Simulation summary

r2SCAN predicts that Ta2ScLaO8 (space group Cm) (remark: doubtful: it includes the strain energy of another functional's geometry) has an energy of mixing from LaTaO4 and ScTaO4 in the Cmc21 structure of 15.42 meV/atom.